Calculated properties

Compound; Symmetry; System; Theory; Distance from At to its farthest first-shell neighbor [angstrom]; Volume strain εV [%]
AtIBr2; Cmc21, No. 36; at 2 gigapascals; rVV10; 2.971; -10.65